[r²SCAN+rVV10] AgRhTe4 [P2/m]: ωp = 2.96 eV, Fermi-surface rms average of vF = 5.19 ×10⁵ m/s, interconnect figure of merit ρλ = 30.8 ×10⁻¹⁶ Ω m², lowest plasma frequency ωp = 1.51 eV, maximum plasma energy ħω_p = 3.66 eV, resistivity scaling figure of merit ρλ for the best axis = 21.8 ×10⁻¹⁶ Ω m²
[r2SCAN] Mn3AsN [I4/mcm]: average Bader charge of Mn = 1.01 e, average Bader charge of As = -1.31 e, average Bader charge of N = -1.73 e
[r²SCAN+rVV10] Th2NaK3Se6 [C2/m]: energy above the convex hull = 35 meV atom⁻¹, cohesive energy per atom = 4.53 eV atom⁻¹, crystal density = 4.86 g/cm3, formation energy with SOC = -1.793 eV atom⁻¹
[r2SCAN] Mg2AgAu4In [R-3m]: imaginary dielectric function ε2 (interband only) at 3 eV = 3.8, imaginary dielectric function ε2 (interband only) at 5 eV = 3.2
[r2SCAN] Cu2IrCa2 [C2/c]: theoretical band gap including spin-orbit coupling = 0.00 eV
[r2SCAN] AmCe2N3 [Immm]: shortest Ce–N bond length = 2.48 angstrom, shortest Am–N bond length = 2.54 angstrom
[r²SCAN+U] Mn2CeBa3O9 [P-3m1]: atomic volume = 13.5 Å3/atom
[r2SCAN] NiTiY [P4/nmm]: g(EF) = 0.99 per eV per atom